{"compound": "clean Mo(110)", "system": "surface Mo atom (bonded to 10 Mo, and to C and O of the adsorbate; 0.1 Å above the adsorbate-free surface's top heavy atom) beside reacted COS (split into CO (on Mo) and S (on Mo)), coverage 0.89 per nm²", "method": "RPBE ΔSCF on r2SCAN+rVV10 geometries", "remark": "its lab check passed, but had no case like this; other products may be lower", "Mo 3d5/2 BE (vs. EF, one-point calibration to experiment) [eV]": 227.82, "molybdenum 3d5/2 core-electron binding energy shift (ΔCEBE) from the same level in the substrate [eV]": -0.08}